N on Si's site with added H near the interface of pseudomorphic Si0.5Ge0.5 on Si(001), 3.1 Å from interface 1 on the Si side; hybrid DFT (HSE06) (remark: one site in one model; not checked against measurements); binding energy (positive if bound) relative to interstitial H 6.8 Å into the Si (Fermi level at the VBM of Si0.5Ge0.5) 2.05 eV; binding energy (positive if bound) relative to interstitial H 6.8 Å into the Si (Fermi level at mid-gap of Si0.5Ge0.5) 2.21 eV; binding energy (positive if bound) relative to interstitial H 6.8 Å into the Si (Fermi level at the CBM of Si0.5Ge0.5) 1.48 eV